scheelite calcium tungstate, ion: H, by: interstitial, directions: 3
functional: a learned potential (on structures that it relaxed and DFT didn't)
MLIP hydrogen interstitial migration energy for three-dimensional diffusion: 0.631 eV